parallel-stacked WSi2N4 bilayer on the sliding path from AbBcBbA BcCaCcB to AbBcBbA CaAbAaC stacking, at -4% biaxial strain, sites lettered from the bottom, anions in capitals
functional: r²SCAN+rVV10
remark: this method missed its lab check
width of a shear stacking boundary according to the Frenkel-Kontorova model: 8.48 nm

parallel-stacked WGe2N4 bilayer on the sliding path from AbBcBbA BcCaCcB to AbBcBbA CaAbAaC stacking, sites lettered from the bottom, anions in capitals
functional: rev-vdW-DF2
remark: the same calculation in r2SCAN+rVV10 missed its lab check
width of a shear stacking boundary according to the Frenkel-Kontorova model: 6.45 nm

an antiparallel bilayer of CdCl2 sliding from AbC AcB to AbC BaC stacking, sites lettered from the bottom, anions in capitals
functional: LDA
remark: the same calculation in r2SCAN+rVV10 missed its lab check
width of a shear stacking boundary according to the Frenkel-Kontorova model: 2.88 nm